amorphous SiO2 with 4.1×10¹⁴ OH/cm², reaction O-H* + MoCl5 → O-MoCl4* + HCl at a full inhibitor layer of phenol (bound by phenol + OH* → C6H5O* + H2O; 4.1 per nm²), less one molecule per cell,, 1.45 nm² supercell by rev-vdW-DF2//r2SCAN+rVV10 (remark: not checked against measurements; one patch of a glass that a learned potential made; the slab has a lower form) → transition-state energy referenced to the reactants at infinite separation 1.77 eV, activation energy Ea referenced to the adsorbed state 2.39 eV, ΔETS, inhibited minus uninhibited surface, each at its best site 2.08 eV, reaction energy with the products still adsorbed, referenced to the separated reactants 1.50 eV, reaction energy from the separated reactants to the separated products 1.21 eV
bare W(110) surface, reaction Zr(NMe2)4 → C8H23N4Zr* + H* (by C-H scission; Zr(NMe2)4 = tetrakis(dimethylamido)zirconium) at a full inhibitor layer of butanethiol (bound by BuSH → C4H9S* + ½ H2; 6.1 per nm²), cell footprint 1.48 nm², gas pressure set to 10 Pa by transition-state theory on rev-vdW-DF2//r2SCAN+rVV10 (remark: not checked against measurements; from a constrained structure, not a true saddle; the final products' energy is unknown; with estimated vibrations) → log10 of net reaction events per site per second at 150 °C, disregarding competing reactions -88.2, log10 of net reaction events per site per second at 250 °C, disregarding competing reactions -72.7, log10 of net reaction events per site per second at 350 °C, disregarding competing reactions -62.1
bare TiN(100), reaction [C5H7N2]* + Mo(CO)6 → [C5H7N2]Mo(CO)5* + CO at a full inhibitor layer of 1,3-dimethylimidazol-2-ylidene (bound by IMe → C5H7N2* + ½ H2; 3.4 per nm²), 1.78 nm² cell by r2SCAN+rVV10 (remark: not checked against measurements; from a constrained structure, not a true saddle) → transition-state energy referenced to the reactants at infinite separation 2.50 eV
hydroxylated (-111) surface of monoclinic HfO2 with terminal and bridging OH coverages of 2.3 and 2.3 nm⁻², respectively, MoO2Cl2 adsorbed on a full inhibitor layer of (dimethylamino)trimethylsilane (bound by SiMe3(NMe2) + H* → SiC3H9* + C2H7N; 3.1 per nm²), cell footprint 1.31 nm², gas pressure set to 10 Pa by transition-state theory on rev-vdW-DF2//r2SCAN+rVV10 (remark: not checked against measurements; with estimated vibrations) → log10 of the equilibrium fractional coverage by the intact molecule at 400 °C, ignoring reactions -11.3